Simulation summary

Compound	Symmetry	Case	Functional	Remark	Result
stack of α-In2Se3-type In2S3 (fourfold side up), α-In2Se3-type In2S3 (fourfold side down) and α-In2Se3-type In2S3 (fourfold side up) (bottom to top) in AcBbA BcCaB CbAaC stacking	-	sites lettered from the bottom, anions in capitals	HSE06-D3(BJ) on r²SCAN+rVV10 geometries	not checked against measurements	potential step ΔV (upper minus lower vacuum) 1706.7 mV; vertical 2D polarization (up is positive) 15.111 pC/m
CH3CHCH3* on Si-terminated C54-TiSi2(111)	-	-	rev-vdW-DF2	this method missed its lab check	reaction energy of formation from gaseous CH4 and gaseous H2 1.41 eV
Pb adatom on freestanding h-BN monolayer with one B vacancy and 3 O substituents on its rim	-	-	r²SCAN+rVV10	not checked against measurements; assumes that the spin changes freely	barrier to cross the sheet from its landing position 5.98 eV
amorphous In2O3	-	O atom (bonded to 3 In; 3.10 Å from the defect) (the higher in coupling of 2 such) at an O vacancy holding one H (charge +1; as H on metal; the missing O was bonded to 3 In; nearest metals In at 2.1 Å, In at 2.3 Å, In at 3.1 Å, In at 3.7 Å and In at 3.9 Å)	HSE06 on r²SCAN geometries	such values missed their lab check; a learned potential made the glass; includes a lasting rearrangement of the glass	¹⁷O NMR quadrupolar coupling parameter C_Q 4.60 MHz
dehydrated amorphous SiO2 with strained, exposed Si sites and 1.4 free OH/nm²	-	Hf atom (in Cl3Hf; bonded to 3 Cl, and to O of the surface) of reacted HfCl4 (split into Cl3Hf (on O) and Cl (on Si)), coverage 0.69 per nm²	r²SCAN on r²SCAN+rVV10 geometries	one small patch, and a learned potential made the glass; the surface is metastable, as it has a lower form; other products may be lower	ground-state Bader charge of Hf 2.39 e; Hf Bader charge (core-hole state, incl. hole charge) 2.44 e; ΔN_Bader of the adsorbate (core-hole state minus ground state, overestimates charge transfer) 0.25
reaction Ru(EtCp)2* → Ru(cyclo[C(CH2CH3)CCHCHCH])(EtCp)* + H* on Ru(10-15) precovered with 1.2 (EtCp) per nm²	-	1.69 nm² cell	rev-vdW-DF2	this method missed its lab check on clean surfaces' barriers	TS energy vs. gas-phase reactant -2.09 eV; ETS(covered) − ETS(clean), both relative to the gas phase 0.42 eV
gas-phase dissociative attachment (e + LaCl3(NH3) → NH3 + LaCl3⁻)	-	-	CCSD(T)//ωB97X-D3(BJ)	not checked against measurements	0 K thermochemical limit for the reaction -0.26 eV
C15 ZrMo2	Fd-3m	r2SCAN structure	HSE06 + Boltzmann transport with a constant relaxation time	the same calculation in r2SCAN missed its lab check on Hall coefficients for a constant mean free path	ordinary Hall effect (OHE) coefficient at 295 K (weak field, negative for electrons) 0.831 ×10⁻¹⁰ m³/C